DFT results

Within PET-MAD-S 1.6 (machine-learned potential), Mg3Zn2STe4 [Cm] is found to have an E_f of -0.97 eV/atom.